Formula; System; Theory; Remark; Transition level above valence band of 4H-SiC (+2/+1) [eV]; Transition level above valence band of 4H-SiC (-1/-2) [eV]
C on Si's site near the interface of nitrided SiO2 on 4H-SiC(11-20); 0.9 Å into the 4H-SiC from interface 1; HISS; "one site in one model; one charge is only metastable; the same calculation in HSE06 missed its lab check"; -0.47; 4.51